First-principles data

Calculations on ordered RbCuCl1.5Br1.5 (Cm, monoclinic) with SCAN yield a density of states N(E) averaged over approximately E_F ± 0.2 eV of 0.630 states/eV per atom.